DFT results

crystal, symmetry, system, functional, ΔE_sub [eV]
chalcopyrite copper indium sulfide, "I4̄2d, no. 122", "Rh_Cu, 1/8 substitution", MACE-MPA-0 (machine-learned potential), 1.21